Simulation summary

O vacancy near the interface of m-HfO2(001) on a-SiO2, 1.7 Å into the monoclinic HfO2 from interface 2, at a site bonded to 3 Hf; HSE06 (remark: one site in one model; a metastable level; this method missed its lab check); VBM-referenced vertical level of monoclinic HfO2, charge -1 to 0: 4.64 eV; E_rel (q: -1 → 0, after the vertical transition): 0.94 eV; 1D configuration coordinate offset ΔQ, charge states 0/-1: 3.0 amu^½ Å